Simulation summary

Within r2SCAN meta-GGA, V$_{3}$Cu$_{2}$ in I4/mmm (at 6 GPa) is found to have a lowest optical phonon at the zone centre (negative if imaginary) of 155.3 cm⁻¹. Within GFN1-xTB (tight binding), SnGeSi6 in P-42m (-1.2% biaxial strain in the (001) plane) is found to have a lowest optical phonon at the zone centre (negative if imaginary) of 57.61 cm⁻¹. Within PET-OMat-S (machine-learned potential), Sn$_{2}$GeSi$_{5}$ in P3m1 (+0.8% biaxial strain in the (0001) plane) is found to have a lowest optical phonon at the zone centre (negative if imaginary) of 45.21 cm⁻¹. Within GGA-PBEsol, BeCd4Se3Te2 in Imm2 is found to have a lowest optical phonon at the zone centre (negative if imaginary) of 27.69 cm⁻¹. Within GGA-PBEsol, In$_{7}$As$_{3}$Sb$_{4}$ in R3m is found to have a lowest optical phonon at the zone centre (negative if imaginary) of 20.67 cm⁻¹, a mean lattice thermal conductivity at 300 K of 7.814 W/(m K), a lattice thermal conductivity across the c axis at 300 K of 8.242 W/(m K), a lattice thermal conductivity along the c axis at 300 K of 6.959 W/(m K) and a mean lattice thermal conductivity at 300 K with a single isotope of each element of 7.839 W/(m K). TiPtCu$_{4}$ in F$\bar{4}$3m was studied in PET-MAD-S 1.6 (machine-learned potential), where its lowest optical phonon at the zone centre (negative if imaginary) equals 85.96 cm⁻¹. Ta$_{2}$AlC MAX phase in P6$_{3}$/mmc was studied in r2SCAN meta-GGA, where its lowest optical phonon at the zone centre (negative if imaginary) equals 65.53 cm⁻¹. Ag$_{2}$SiS$_{2}$Te in Imm2 was studied in r2SCAN meta-GGA, where its lowest optical phonon at the zone centre (negative if imaginary) equals 32.54 cm⁻¹, its mean lattice thermal conductivity at 300 K equals 0.766 W/(m K) and its mean lattice thermal conductivity at 300 K with a single isotope of each element equals 0.774 W/(m K). Within MACE-MPA-0 (machine-learned potential), RuCo$_{8}$ in I4/mmm is found to have a lowest optical phonon at the zone centre (negative if imaginary) of 137.7 cm⁻¹. Within r²SCAN+D3(BJ), BaSiF$_{6}$ in Fm$\bar{3}$m (+4.5% biaxial strain in the (001) plane) is found to have a lowest optical phonon at the zone centre (negative if imaginary) of 38.16 cm⁻¹, a mean electronic relative permittivity of 1.703, a long-wavelength refractive index (mean over directions) of 1.305 and a birefringence (extraordinary less ordinary index) of 0.010. Sn$_{2}$AsSe in R$\bar{3}$m (on the lattice of Sn2AsTe) was studied in SevenNet-0 (machine-learned potential), where its lowest optical phonon at the zone centre (negative if imaginary) equals -88.27 cm⁻¹. Within r2SCAN meta-GGA, Si$_{2}$N$_{2}$O in Cmc2$_{1}$ (-0.8% biaxial strain in the (100) plane) is found to have a lowest optical phonon at the zone centre (negative if imaginary) of 196.2 cm⁻¹, a mean lattice thermal conductivity at 300 K of 96.38 W/(m K) and a mean lattice thermal conductivity at 300 K with a single isotope of each element of 98.03 W/(m K).